Simulation summary

a collision-limit estimate on PBE0-D3(BJ) predicts that the gas-phase reaction In(NHMe)3 → In(NHMe)2 + NHMe (remark: not checked against measurements) has a maximum possible log10 k∞ at 200 °C, k∞ in s⁻¹ of -7.5, a maximum possible log10 k∞ at 300 °C, k∞ in s⁻¹ of -2.8 and a maximum possible log10 k∞ at 400 °C, k∞ in s⁻¹ of 0.5.
binary-encounter-Bethe (BEB) theory on Hartree-Fock orbitals with an ωB97M-V threshold gives gaseous SiClI (name: chloroiodosilylene) (remark: not checked against measurements) a σ_ion (total, electron impact, 10 eV) of 0.142 Å², a σ_ion (total, electron impact, 12 eV) of 1.11 Å², a σ_ion (total, electron impact, 15 eV) of 3.03 Å², a σ_ion (total, electron impact, 20 eV) of 6.06 Å², a σ_ion (total, electron impact, 30 eV) of 9.51 Å² and a σ_ion (total, electron impact, 50 eV) of 11.6 Å².
LAK predicts that Al on Hf's site in a stack of orthorhombic Hf0.5Zr0.5O2 between W(001) electrodes (3.1 Å from the electrode's outer plane at interface 1, in the orthorhombic Hf0.5Zr0.5O2, at a site bonded to 6 O, 7.5×10¹³ per cm²) (remark: one site in one model; another form of the defect shifts it differently; only its sign was checked against measurements) has a change in electron barrier height, ΔΦB,n (positive = higher EWF) of -0.04 eV.
PBE0-D3(BJ)//ωB97X-D3(BJ) predicts that the ionizing collision of an electron with a free CFClBr₂ molecule producing CFClBr + Br⁺ + 2e has a thermochemical threshold Eth(0 K) of 14.17 eV.